Calculated properties

According to ωB97X-D3(BJ), the bimolecular gas-phase exchange SiH<sub>2</sub>Cl<sub>2</sub> + Al(CH<sub>3</sub>)<sub>3</sub> → SiH<sub>2</sub>ClCH<sub>3</sub> + Al(CH<sub>3</sub>)<sub>2</sub>Cl has a Si-C distance (new bond in the first product) of 1.86 Å, a Si-C Mayer bond order (new bond in the first product) of 1.13, a Hirshfeld charge on the Si in the first product of 0.35 e, a Al-Cl distance (new bond in the second product) of 2.11 Å, a Al-Cl Mayer bond order (new bond in the second product) of 1.14 and a Hirshfeld charge on the Al in the second product of 0.58 e.